Calculated properties

Task: estimate the G0W0 with spin-orbit coupling result for CaSn2O5 in Cmcm.
Answer: computed E_g 3.84 eV

Q: What does r2SCAN give for FeZn₂ intermetallic in No. 139?
A: The computed E_g is 0.00 eV.

Task: estimate the G0W0 with spin-orbit coupling result for Tl₃AsS₃ in No. 160.
Answer: computed E_g 1.76 eV

Q: What does HSE06 give for the cesium bismuth molybdenum oxide CsBiMo₂O₈ in No. 49?
A: The computed E_g is 3.55 eV.

Q: What does HSE06 give for Ba2SrUO6 in R-3?
A: The computed E_g is 4.21 eV.

Task: estimate the HSE06 result for NiMnIn2O6 in P21/c.
Answer: computed E_g 2.93 eV

Task: estimate the an optimally tuned hybrid with spin-orbit coupling result for BeCdGe₂P₄ in No. 82.
Answer: computed E_g 1.67 eV

Task: estimate the r2SCAN result for MnGaAl2 in I4/mmm.
Answer: computed E_g 0.00 eV

Task: estimate the HSE06 result for the cesium gadolinium beryllium telluride CsGdBeTe₃ in No. 63.
Answer: computed E_g 2.06 eV

Q: What does HSE06 give for InTaO3 in C2/m?
A: The computed E_g is 2.22 eV.

Q: What does r2SCAN+rVV10 give for chalcopyrite GaAlAs₂?
A: The computed E_g is 1.73 eV.

Q: What does HSE06 give for Mg2ScCr3Se8 in R-3m?
A: The computed E_g is 1.86 eV.

Task: estimate the evGW0 result for HgIn₄As₄Se in No. 160.
Answer: computed E_g 0.36 eV

Q: What does r2SCAN give for CaGaO(BO₃) in No. 37?
A: The computed E_g is 4.65 eV.

Task: estimate the HSEsol result for Zn2GeS4 in I-42m.
Answer: computed E_g 3.64 eV

Task: estimate the r2SCAN+U result for Cr₂O(PO₄) in No. 62.
Answer: computed E_g 0.71 eV

Task: estimate the r2SCAN result for the cobalt aluminum silicide Co₅Al₄Si in No. 123.
Answer: computed E_g 0.00 eV

Q: What does HSE06 give for Ba₂TeI₂ in No. 164?
A: The computed E_g is 3.32 eV.

Task: estimate the HSE06 result for the rubidium gadolinium bromide Rb₃GdBr₆ in No. 5.
Answer: computed E_g 5.63 eV

Q: What does r2SCANh give for the terbium mercury oxide Tb₂HgO₄ in No. 12 (remark: 4f levels left out)?
A: The computed E_g is 3.55 eV.

Q: What does HSE06 give for CuMg2AlTe4 in I-42m?
A: The computed E_g is 2.50 eV.

Q: What does HSE06 give for CsAg3Te2 in C2/m?
A: The computed E_g is 1.07 eV.

Q: What does r2SCAN give for glaserite-type K₃ScV₂O₈?
A: The computed E_g is 3.52 eV.

Task: estimate the HSE06 result for the yttrium gallium oxide Y₄Ga₂O in No. 139.
Answer: computed E_g 0.00 eV